First-principles data

Calculations on subsurface interstitial O under the Al/Co-terminated CoAl(110) surface (1.5 O atoms/nm², most stable site up to 2.15 Å deep) with rev-vdW-DF2 yield a ν_min(O) (lowest of 3 modes, fixed host) of 284 cm⁻¹, an intermediate frequency among the three frozen-host vibrational modes of the oxygen atom of 394 cm⁻¹ and a frozen-host frequency of the hardest of the three vibrational modes of the oxygen atom of 566 cm⁻¹.